r2SCAN+rVV10 run on isolated slab with 8 metal-atom layers built from bulk ferroelectric Pca21 Hf0.5Zr0.5O2 in the (101) orientation, polar c axis, alternating Hf and Zr planes, under +3% biaxial strain, clean surfaces (remark: not checked against measurements; it may have no barrier to the lower form; only metastable) finished: layer-resolved ECoN, cation layer 7 from the positive (P+) polar surface = 5.6, layer-resolved ECoN, cation layer 8 from the positive (P+) polar surface = 4.7
transition-state theory on r2SCAN+rVV10 run on OSG (SiCOH) with one methyl group per Si atom (modeled as Si22C22O33H66), reaction Si-CH3 + H2 → Si-H + CH4 of one molecule with one Si-CH3 bond, 1.85 Å bond selected for a low-energy activated complex, first shell of 2 O and 2 C for the attacked Si, 3 H and 1 Si for the leaving C, Si–C–neighbor angles 111°, 111°, 113° (remark: not checked against measurements; the glass is a bond-switching model; other bonds change too; may be several orders of magnitude too high; no tunnelling or back reaction) finished: log10(k/s⁻¹) at 25 °C, with the molecule already next to the bond = -39.6, log10 per-bond rate (s⁻¹, equilibrated with 1 bar of gas, 25 °C) = -42.3
ωB97M-V//PBE0-D3(BJ) run on gas-phase reaction GeCl3(NEt2) → GeCl2(NEt2) + Cl finished: DH_298 (bond dissociation enthalpy) = 368.1 kJ mol⁻¹, ΔrG (298 K, 1 bar) = 325 kJ mol⁻¹, ΔrG (500 K, 1 bar) = 296 kJ mol⁻¹, ΔrG (700 K, 1 bar) = 266 kJ mol⁻¹
vdW-DF2 run on clean Si-Co-Si trilayer-terminated CoSi2(111) with adsorbed MoF6, intact molecule, surface coverage 0.91 nm^-2 (remark: not checked against measurements; partly dissociated, with a bond stretched by over 18%; distant slab atoms move, so it may depend on the cell's size; at best metastable, as a reacted form is lower in r2SCAN+rVV10) finished: adsorption energy (negative if bound) = -2.03 eV
B3LYP-D4/C-PCM run on first transition state in the aqueous cleavage of the Si-C bond of SiF3-CH3 (a cluster model of a low-k organosilicate) by OH⁻, 6 further explicit waters, etchant at 1 mol/L, associative path; at this point: Si-O forms and H transfer finished: internuclear distance of the scissile Si–C bond to the leaving group = 1.815 Å, absolute value of the imaginary frequency = 39 cm⁻¹, length of the partially formed Si-O bond = 3.223 Å, ∠(incoming group···central atom–leaving group) = 79 degrees
RPBE on r2SCAN+rVV10 geometries run on one Mn atom on free-standing graphene with a six-atom hole (one ring) whose 6 rim atoms are replaced by O (remark: not checked against measurements) finished: trans-sheet penetration energy barrier measured from the as-landed position = 1.05 eV
transition-state theory with Eckart tunneling on ωB97M-V//ωB97X-D3(BJ) run on bimolecular gas-phase exchange Rh(CH2CHCH2)3 + Si2H6 → RhH(CH2CHCH2)2 + CH2CHCH2SiH2SiH3 (remark: not checked against measurements; part of the path wasn't followed, so the barrier may be higher) finished: log10 of the per-collision reaction probability at 100 °C in the high-pressure limit = -19.3, log10 of the per-collision reaction probability at 200 °C in the high-pressure limit = -16.3, log10 of the per-collision reaction probability at 300 °C in the high-pressure limit = -14.4, log10 of the per-collision reaction probability at 400 °C in the high-pressure limit = -13.1
DFT (PBEsol) run on Si(100)-(2×1) with 0.5 ML NH2 and 0.5 ML H (one of each on every dimer, NH2 all on one side of the row), band of the symmetric N-H stretch of NH2 bonded to Si (2 modes per cell) at the reacting site after the step N-H* + HfCl4 → N-HfCl3* + HCl, supercell cross-section 1.2 nm² (remark: not checked against measurements; the product may have lower forms; rough, from few k-points) finished: infrared intensity per cell, sum of the two in-plane polarizations = 39 km/mol
r2SCAN meta-GGA run on ZnSe (F-43m), Al on Zn's site at the intrinsic stacking fault on (111), charge +1 (remark: not checked against measurements) finished: dopant segregation energy at the site closest to the fault plane, taken from the side of the polar fault with the lower dopant energy, negative values meaning segregation is favored = -0.003 eV, dopant segregation energy at the most favorable site near the fault, taken from the side of the polar fault with the lower dopant energy, negative values meaning segregation is favored = -0.009 eV
RPBE//rev-vdW-DF2 run on the reaction SiClOCH(CH3)2* → CH3CH(CH3)O* + SiCl* on Si-terminated C49-TiSi2(021) (axes a < c < b) finished: forward barrier Ea,fwd, referenced to the adsorbed reactant = 0.63 eV
ωB97M-V//r2SCAN+rVV10 run on amorphous AlOF, reaction Al* + F* + HCl(g) → AlCl* + HF(g) at a top Al atom (originally bonded to 4 F and 2 O), in a rebuilt form of the surface, 1.39 nm² cell (remark: not checked against measurements; one site of one small amorphous model) finished: reaction energy of the ligand's uptake = 0.18 eV
DFT (PBEsol) run on lone Rh adatom at a step of Mo(110) whose edge runs along a close-packed row (remark: the same calculation in r2SCAN+rVV10 missed its lab check on barriers) finished: upper-terrace surface diffusion activation energy, hop mechanism = 0.724 eV, edge-diffusion activation barrier at the lower step edge (hop mechanism) = 0.513 eV, energy barrier for an adatom at the upper step edge to hop down to the lower terrace = 1.176 eV, Ehrlich–Schwöbel barrier via hopping (saddle-point energy at the step minus that on the terrace) = 0.702 eV, push-out barrier for step descent, from the upper edge = 0.958 eV, EES (exchange), descent saddle relative to terrace saddle = 0.485 eV
RPBE//rev-vdW-DF2 run on the reaction cyclo[C(CH2CH3)CCHCHCH]* → cyclo[C(CHCH3)CCHCHCH]* + H* on Ru(10-15) finished: forward barrier Ea,fwd, referenced to the adsorbed reactant = 0.52 eV
transition-state theory on r2SCAN+rVV10 run on amorphous porous organosilicate (SiCOH) with a 2:3 molar ratio of methyl groups to silicon (Si27C18O45H54 structural model), one Ar atom, bottleneck of one cell, d(center–nearest atom) = 2.87 Å in the unperturbed host, guest–host d_min = 2.98 Å for Ar···H (remark: not checked against measurements; the glass is a bond-switching model; may be far too high, as there is hardly a barrier; the top is approximate, as no saddle converged; uncertain by an order of magnitude or more; a real film may be far more permeable) finished: log₁₀ gas permeability in mol·m/(m²·s·Pa), that cell, dilute limit, 25 °C = -11.3, log₁₀ gas permeability in mol·m/(m²·s·Pa), that cell, dilute limit, 200 °C = -11.7, log₁₀ gas permeability in mol·m/(m²·s·Pa), that cell, dilute limit, 400 °C = -12.0
r2SCAN on r2SCAN+rVV10 geometries run on amorphous-phase SrTiO3, reaction Ti-O + H2O → Ti-OH + H-O of one molecule with one Ti-O bond, bond with the minimum transition-state energy among those sampled (remark: barely checked against measurements; a learned potential made the glass; probably about 0.2 eV too low, to judge by coupled cluster on molecules; the search is unsure in glasses with a metal; the molecule may have easier ways to react; the attacked bond doesn't fully break; a higher saddle may lie on the way; includes the molecule's move from another atom, where it may react more easily) finished: activation energy relative to the molecule's lowest-energy state next to the bond = 0.29 eV
harmonic transition-state theory on optB88-vdW//rev-vdW-DF2 run on CHCHC* dissociation to CCHC* + H* on CN/Rh(111) with 2.0 CN species/nm², cell cross-section 1.01 nm^2 (remark: the same calculation in rev-vdW-DF2 missed its lab check on clean surfaces' barriers) finished: lg(k_fwd/s⁻¹) at 200 °C = 4.7, lg(k_fwd/s⁻¹) at 300 °C = 6.2, lg(k_fwd/s⁻¹) at 400 °C = 7.2, log10 of the backward rate constant in site⁻¹ s⁻¹ at 300 °C and unit coverages = 9.0
r2SCAN meta-GGA run on interstitial O in a stack of amorphous HfO2 between Ti3AlC(001) electrodes, 4.0 Å inside the electrode from interface 1, 7.2×10¹³ per cm² (remark: one site in one model) finished: d(O–Al), shortest bond of the O atom = 1.84 Å, oxygen Bader charge = -1.62 e
DD-PBE0 on HSE06 geometries run on 3C-silicon carbide, carbon–silicon divacancy, 3C polytype, charge 0, spin 1, about C3v symmetry, nucleus: Si with 4 C at 1.83 to 1.91 Å, 1.83 Å from the atom with the most spin, mean of 3 alike (remark: the isotropic part lacks core polarization) finished: isotropic hyperfine interaction with the ²⁹Si nucleus = 11.3 MHz, anisotropic ²⁹Si hyperfine constant b (A∥ = a + 2b) = 0.11 MHz
LAK on r2SCAN geometries run on low-density amorphous InGaZnO4 (5.53 g/cm³), Zn atom (neighbours O at 1.90, 1.94, 2.03 and 2.09 Å; nearest metal In at 2.92 Å; 4.38 Å from the defect) at an O vacancy holding one H (charge 0; as H on metal; the missing O was bonded to 2 In, 1 Ga and 1 Zn; nearest metals Zn at 1.6 Å, In at 2.1 Å, In at 2.7 Å, Ga at 3.2 Å and Zn at 3.5 Å) (remark: a learned potential made the glass; this form is never the stable one in HSE06) finished: spin-up minus spin-down s-electron count in the atomic PAW sphere = 0.001 electrons, p-orbital spin population in the atom's PAW sphere = 0.001 electrons, d-orbital spin population in the atom's PAW sphere = 0.002 electrons
scalar-relativistic MP2 run on Fe–Sr pair (neutral atoms, isolated), ΔE = E_pair − ΣE_atom, lowest electronic state identified (remark: not checked against measurements) finished: interatomic potential at 0.35 Å = 4455.3 eV, interatomic potential at 0.4 Å = 3071.3 eV, interatomic potential at 0.45 Å = 2203.7 eV, interatomic potential at 0.5 Å = 1614.2 eV, interatomic potential at 0.8 Å = 298.4 eV, interatomic potential at 0.9 Å = 171.9 eV
r2SCAN meta-GGA run on CsCl-type IrAl Σ3 (55-1)/(117)[1-10] asymmetric tilt grain boundary (remark: not checked against measurements) finished: ideal work of cleavage of the bulk crystal on the GB planes = 5.07 J m-2
DFT (PBEsol) run on B1 BaO, stress-free, space group Fm-3m (remark: not checked against measurements) finished: wavenumber of the lowest-lying optic mode at the Brillouin-zone centre (16-atom cell, no LO–TO splitting) = 58 cm⁻¹, highest Γ-point optical phonon frequency (16-atom cell, without LO-TO splitting) = 379 cm⁻¹
LAK ΔSCF on r2SCAN geometries run on amorphous HfO2 layer between (110)-oriented tungsten electrodes with an additional 6.2 oxygen atoms per square nanometre, O atom (bonded to 3 Hf at 2.02 to 2.07 Å; 4.0 Å into the amorphous HfO2 from the electrode's outer plane) in a stack (remark: atoms' shifts narrowly missed their lab check; one small model of the interface; the stack has a lower, rebuilt form; the shift's zero is unsure by a few tenths of an eV) finished: O 1s binding energy shift relative to the average in amorphous HfO2 at 3 to 5.5 Å from the metal = 0.09 eV
transition-state theory on rev-vdW-DF2//r2SCAN+rVV10 run on bare W(110), reaction Hf(NMe2)4 → C8H23HfN4* + H* (by C-H scission; Hf(NMe2)4 = tetrakis(dimethylamido)hafnium) at a full inhibitor layer of aniline (bound by aniline → C6H6N* + ½ H2; 2.0 per nm²), 1.48 nm² cell, gas at 10 Pa (remark: not checked against measurements; assumes that the H is carried off; its electronic state is in doubt; with estimated vibrations) finished: log10 of the net rate per site in s⁻¹ at 150 °C, ignoring competing reactions = -2.1, log10 of the net rate per site in s⁻¹ at 250 °C, ignoring competing reactions = -3.0, log10 of the net rate per site in s⁻¹ at 350 °C, ignoring competing reactions = -3.6
B2GP-PLYP-D3(BJ)//ωB97X-D3(BJ) run on gas-phase dissociation ZnH(hmds) → Zn(hmds) + H, hmds: bis(trimethylsilyl)amido (remark: not checked against measurements) finished: bond dissociation energy (BDE) at 0 K = 3.40 eV
one-shot HSE06 on r2SCAN+rVV10 orbitals and geometries run on free-standing (001) slab of tetragonal (P42/nmc) HfO2 with 6 cation layers, Miller indices referred to a 3.6 × 3.6 × 5.2 Å cell, NH substituted for O, 2 per 25 Å² surface cell on each side (remark: not checked against measurements; it may have no barrier to the lower form; sensitive to the arrangement of H; only metastable) finished: IP − IP_bare (each from the bulk valence band edge and averaged over both faces) = -1.86 eV
r2SCAN ΔSCF on r2SCAN+rVV10 geometries run on amorphous SiO2 with 4.1 Si-CH3 per nm², surface Si atom (bonded to 4 O; 2.1 Å below the surface's top heavy atom; one of 2 alike) (remark: its lab check passed, but had no case like this; one small patch, and a learned potential made the glass) finished: vacuum-referenced Si 2p3/2 core-level binding energy calibrated against one experimental peak = 108.08 eV, Si 2p3/2 chemical shift referenced to the substrate's own Si 2p3/2 line = -0.01 eV, initial-state part of BE(Si 2p3/2) − BE(substrate Si 2p3/2) = -0.17 eV, Si 2p3/2 XPS shift due to final-state effects, measured from the substrate's own peak = 0.16 eV
r2SCAN+rVV10 run on initially bare NiAl(110), after adsorbing 8.7 Br per nm², 0.92 nm² cell (remark: from a provisional projection) finished: pre-modification mean ICOHP of the back bonds to Al that survive, at surface Ni that becomes bonded to 1 added Br = -1.56 eV, post-modification mean ICOHP of surviving back bonds to Al at surface Ni bonded to 1 added Br = -1.46 eV
rev-vdW-DF2//r2SCAN+rVV10 run on ZnEt2 adsorbed on bare AlN(10-10), intact molecule, surface coverage 0.59 nm^-2 (remark: not checked against measurements; at best metastable, as a reacted form is lower in r2SCAN+rVV10) finished: adsorption energy (negative if bound) = -1.90 eV
ωB97M-V//ωB97X-D3(BJ) run on gas-phase dissociation SnCl3(dmae)⁺ (rearranged) → SnCl3⁺ + dmae, dmae: 2-dimethylaminoethoxo (remark: not checked against measurements) finished: D(0 K) = 4.14 eV
r2SCAN + transition-state theory with r2SCAN vibrations run on copper dialuminide (I4/mcm), Cu_Al–V_Al defect complex (remark: this method missed its lab check on diffusion in compounds; a lower path may exist) finished: log10 of the defect diffusivity in the basal plane in cm²/s at 300 °C = -8.8
r2SCAN meta-GGA run on YIrGe2 (Immm), r2SCAN structure, axes a < b < c finished: Sharvin conductance per unit area through the (001) plane = 0.186 ×10¹⁵ S/m², Sharvin conductance per unit area through the (100) plane = 0.423 ×10¹⁵ S/m², Sharvin conductance per unit area through the (010) plane = 0.180 ×10¹⁵ S/m², Sharvin conductance per unit area through the (110) plane = 0.399 ×10¹⁵ S/m², Sharvin conductance per unit area through the (101) plane = 0.419 ×10¹⁵ S/m², Sharvin conductance per unit area through the (011) plane = 0.184 ×10¹⁵ S/m²